Calculated properties

Q: What does DFT (LDA) give for Cs4F2ICl (space group P4/mbm) (remark: doubtful: it includes the strain energy of another functional's geometry)?
A: The energy relative to the ordered P4/m structure is 13.61 meV atom⁻¹.